1. isolated slab with 6 metal-atom layers built from bulk P21/c ZrO2 in the (100) orientation, 2 × (O → NH) per face per cell, cell area 28 Å²: HSE06 on r2SCAN+rVV10 geometries (remark: this method missed its lab check; sensitive to the arrangement of H; the k-mesh can miss a band edge) IE from the bulk valence band edge (two-face mean) 6.82 eV
2. InGaZnO4 (P2/m, No. 10), selenium on the oxygen site, cation-ordered model, O sublattice site surrounded by 2 Ga + 2 Zn at 2.03 Å on average, spin moment 1 μB at charge +1 and 0 μB at charge 0, higher-energy local minimum at charge 0: HISS (remark: one charge is never the lowest (negative U)) mass-weighted structural difference ΔQ = (Σ m_i ΔR_i²)^½ between charge states +1 and 0 2.85 amu^½ Å, maximum displacement of any atom between the q = +1 and q = 0 geometries 0.22 angstrom
3. TiSi2 (Fddd, No. 70), stoichiometric composition, axes labelled so that a < b < c: PBEsol + transition-state theory with r2SCAN vibrations (remark: the same calculation in r2SCAN missed its lab check on diffusion in compounds; leaves out a mechanism that could be faster; a lower path may exist) diffusion activation energy Q of Ti along [010] for net transport, not tracer diffusion, at 300 °C 5.15 eV, log₁₀(D_b / cm² s⁻¹) for net Ti transport at 100 °C (non-tracer) -67.8, log₁₀(D_b / cm² s⁻¹) for net Ti transport at 300 °C (non-tracer) -43.6, log₁₀(D_b / cm² s⁻¹) for net Ti transport at 400 °C (non-tracer) -36.8
4. zinc-blende GaAs, hydrogen on the arsenic site: DFT-HSE06 d_min(H–Ga), q = +2 1.62 angstrom, displacement of H from the lattice site in charge state +2 0.74 angstrom, d_min(H–Ga), q = 0 1.55 angstrom, displacement of H from the lattice site in charge state 0 0.94 angstrom, d_min(H–Ga), q = -2 1.60 angstrom, displacement of H from the lattice site in charge state -2 1.12 angstrom
5. gas-phase ion-pair formation e⁻ + InMe2(SH) → InMe2⁺ + SH⁻ + e⁻: CCSD(T)//ωB97X-D3(BJ) (remark: not checked against measurements) thermochemical onset at 0 K 7.02 eV
6. AlMe3 adsorbed on Ge(111), with one Cl on each top Ge atom, coverage 0.80 per nm², intact: ωB97M-V//r2SCAN+rVV10 (remark: not checked against measurements) adsorption energy with respect to half a free trimethylaluminium dimer 0.08 eV
7. adsorbed NH on NiAl(110) (mixed Al/Ni termination, O precoverage 10.7 nm⁻²), simulation cell of 0.94 nm² in the surface plane: rev-vdW-DF2 (remark: the surface itself rearranges; the layer rearranges into a higher form than its reference, and a lower one may exist) net charge of the adsorbed species by Bader analysis -1.38 e, adsorbate-induced work function change -0.44 eV, highest adsorbate normal-mode frequency (harmonic approximation) 3367 cm⁻¹
8. clean α-Al2O3(0001), C atom (in C6H16NSi; bonded to 3 H and C; one of 4 alike) of reacted SiH3(NiPr2) (split into C6H16NSi (on Al and O) and H (on Al)), surface concentration Γ = 0.73 nm⁻²: PBEsol ΔSCF on r2SCAN+rVV10 geometries (remark: its lab check passed, but had no case like this; other products may be lower) binding energy E_b of the carbon 1s level with respect to the vacuum level of the surface without adsorbates (calibrated to one measured line) 289.96 eV
9. isolated neutral Al–Bi diatomic system, lowest electronic state found, relative to the separated-atom limit: scalar-relativistic r2SCAN (remark: not checked against measurements; lacks spin-orbit coupling, which matters here) two-body interaction energy at 1 Å separation 136.8 eV, two-body interaction energy at 1.1 Å separation 88.57 eV, two-body interaction energy at 1.2 Å separation 58.48 eV, two-body interaction energy at 1.3 Å separation 39.09 eV, two-body interaction energy at 1.4 Å separation 26.20 eV, two-body interaction energy at 1.5 Å separation 17.43 eV
10. the gas-phase dissociative electron attachment e⁻ + Si(nPr)Cl2 → SiCl2 + nPr⁻: B2GP-PLYP-D3(BJ)//ωB97X-D3(BJ) (remark: not checked against measurements) thermochemical onset at 0 K 2.07 eV
11. amorphous In-Ga oxide (In:Ga = 1:2), In atom (bonded to 5 O; to 6 O without the defect; 2.33 Å from the defect) at an O vacancy holding one H (charge +1; as H on metal; the missing O was bonded to 1 In and 2 Ga; nearest metals Ga at 1.9 Å, Ga at 2.0 Å, In at 2.3 Å, In at 3.3 Å and Ga at 3.5 Å): DFT-r2SCAN (remark: not checked against measurements; a learned potential made the glass; without the cell's charged background, about 0.2 eV higher per unit of positive charge; with the core hole its sign may differ) initial-state In 1s binding energy relative to the average for indium in the defect-free film 0.18 eV, In 1s binding energy shift without final-state effects, relative to the same atom in the absence of the defect 0.47 eV
12. amorphous Ga2O3, O atom (neighbours Ga at 1.82 Å (which has 4 O), Ga at 1.87 Å (5 O), Ga at 1.94 Å (5 O); 3.14 Å from the defect) at an O vacancy (charge +2; the missing O was bonded to 3 Ga; nearest metals Ga at 1.8 Å, Ga at 2.2 Å, Ga at 2.4 Å, Ga at 2.4 Å and Ga at 3.2 Å): DFT-r2SCAN (remark: not checked against measurements; a learned potential made the glass; includes a lasting rearrangement of the glass; without the cell's charged background, about 0.2 eV higher per unit of positive charge; with the core hole its sign may differ) initial-state O 1s binding energy relative to the average for oxygen in the defect-free film 0.27 eV, O 1s binding energy shift without final-state effects, relative to the same atom in the absence of the defect 0.72 eV
13. a-In–Ga–Zn–O with cation ratio In:Ga:Zn = 2:1:1, In atom (bonded to 6 O; 2.66 Å from the defect) at interstitial H (charge +1; as a hydroxyl; nearest metals Ga at 2.5 Å, In at 2.7 Å, In at 3.0 Å, In at 3.3 Å and Zn at 3.5 Å): HSE06 on r2SCAN geometries (remark: such values missed their lab check, which had only other elements; a learned potential made the glass) ¹¹⁵In quadrupole coupling C_Q (eQV_zz/h) 211 MHz
14. RuAl (Pm-3m, No. 221), randomly placed interstitial C atoms, 6.1 for every 100 atomic sites of the perfect crystal: LDA on PBEsol geometries Fermi-level DOS per atom 0.56 states/(eV atom)
15. gas-phase dissociative ionization e⁻ + AuMe(C2H4) → Au(C2H4)⁺ + CH3 + 2 e⁻: CCSD(T)//ωB97X-D3(BJ) (remark: not checked against measurements) thermochemical onset at 0 K 10.11 eV
16. c-Si, complex of the fluorine interstitial and aluminum at a substitutional site, charge 0, C1 symmetry, atom: the defect's Al, with 1 F and 3 Si as neighbours: DFT-r2SCAN highest single-atom vibrational wavenumber with all other atoms frozen 375 cm⁻¹, single-atom vibrational frequency along the axis of intermediate stiffness with all other atoms frozen 369 cm⁻¹, single-atom vibrational frequency in the softest direction with all other atoms frozen 363 cm⁻¹
17. interstitial Ir impurity in hydrogenated silicon nitride dielectric (amorphous SiN:H, [H] = 20 at.%), defect charge -1, energetically preferred site of each cell, arithmetic mean over cells: DFT-r2SCAN (remark: the glass is a bond-switching model) Bader charge of Ir -0.86 e, total spin moment of the cell 0 μB
18. GeSi3 (P-4m2), C on Ge's site, an ordered alloy: DFT-HSE06 (remark: this method missed its lab check) stable dopant charge state q (the only one) 0.00 e
19. cyclo[C(CH2CH3)(SiI)CHCHCHCH] on the Ni termination of δ-Ni2Si(100) (cell axes b < a < c): rev-vdW-DF2 (remark: this method missed its lab check) reaction energy of formation from gaseous CH4, SiH4, HI and H2 3.64 eV
20. c-BAs, tantalum interstitial, q = +1: DFT-r2SCAN on-site spring constant k_min of tantalum in the most compliant direction 26.6 eV/Å², middle eigenvalue of the on-site force-constant matrix of Ta 26.6 eV/Å², on-site spring constant k_max of tantalum in the direction of greatest stiffness 39.1 eV/Å²
21. amorphous TiO2 with 4.1 OH per nm², reaction C4H10O3P* + H2O → BuPO3H2 + OH* at a full inhibitor layer of butylphosphonic acid (bound by BuPO3H2 + OH* → PC4H10O3* + H2O; 3.4 per nm²), 1.46 nm² cell: optB88-vdW//r2SCAN+rVV10 (remark: r2SCAN+rVV10 missed its lab check on layers' densities and losses; one patch of a glass that a learned potential made) adsorbed-product state energy with respect to the isolated reactants 1.12 eV, energy of the separated products relative to the separated reactants 1.75 eV, by-product desorption energy 0.63 eV
22. Ru(EtCp)2 adsorbed on TiN(111), with a full layer of NH in the places of the next N, adsorbed as the whole molecule, 0.68 per square nanometre: r2SCAN+rVV10 (remark: an idealized termination) shortest non-bonded adsorbate H to surface Ti distance 3.09 angstrom
23. 2H-AlN, arsenic on the nitrogen site, charge +3, spin 1/2, about C1 symmetry, nucleus: Al with 4 N at 1.86 to 1.91 Å, 4.97 Å from the atom with the most spin: DD-PBE0 on HSE06 geometries (remark: the sign means little, as η is near 1) e²qQ/h of ²⁷Al -3.82 MHz
24. bare W(110), reaction Mo(C6H6)2 → Mo(C6H6)* + C6H6* at a full inhibitor layer of butanethiol (bound by BuSH → C4H9* + S* + ½ H2; 2.7 per nm²), 1.48 nm² cell: r2SCAN+rVV10 (remark: not checked against measurements; from a constrained structure, not a true saddle; the inhibitors move aside, over an unknown barrier) E_a from the adsorbed state 2.11 eV